Computed values

the reaction MoO2Br2* → MoOBr2* + O* on Mo(110) precovered with 10.7 Si per nm², 1.12 nm² cell by harmonic transition-state theory on RPBE//rev-vdW-DF2 (remark: an adsorbed state may be short-lived; the barrier may be far too high, as the path may not begin at the reactant's lowest pose; only an estimate, as no saddle converged; may be too fast, as any rise to the separated fragments isn't counted) -> log10 of the rate constant of the forward reaction in s⁻¹ at 200 °C 4.5, log10 of the rate constant of the forward reaction in s⁻¹ at 300 °C 5.8, log10 of the rate constant of the forward reaction in s⁻¹ at 400 °C 6.8
decomposition of adsorbed CH2C(C)CC to adsorbed CH2CCC and adsorbed atomic carbon on the Ru(0001) surface by harmonic transition-state theory on RPBE//rev-vdW-DF2 -> log10 of the rate constant of the forward reaction in s⁻¹ at 200 °C 2.7, log10 of the rate constant of the forward reaction in s⁻¹ at 300 °C 4.7, log10 of the rate constant of the forward reaction in s⁻¹ at 400 °C 6.0, log10 of the reverse rate coefficient in s⁻¹ per surface site at 300 °C, for unit coverages of the reacting species 2.6